Simulation summary

Ba2La2Nd2Mg3HfTa2O18 (P2_1/c, #14), temperature: 600 by Boltzmann equation in PBEsol → average phonon linewidth-to-frequency ratio at 600 K from the Boltzmann transport equation with PBEsol 8.30 %